AgCuGa2Se4 (I-42m) by PET-OMAD-S (machine-learned potential) → Voigt–Reuss–Hill shear modulus 22.23 GPa, E_VRH 59.56 GPa, C11 78.64 GPa, C12 53.13 GPa, C13 52.39 GPa, C33 83.70 GPa
IrIn2 (Fm-3m) by PET-OMAD-S (machine-learned potential) → Voigt–Reuss–Hill shear modulus 30.79 GPa, E_VRH 84.57 GPa, C11 153.1 GPa, C12 90.06 GPa, C44 30.33 GPa, Poisson's ratio (Hill) 0.373